Formula & Space group & Functional & Remark & Direction-averaged hole mass m$_h$ (harmonic mean) [m_0] \\
\hline
Cd$_3$Hg$_3$SeTe$_5$ & Pmm2 & r2SCAN+D4 & doubtful: the gap is so narrow that the bands may be inverted & 0.071 \\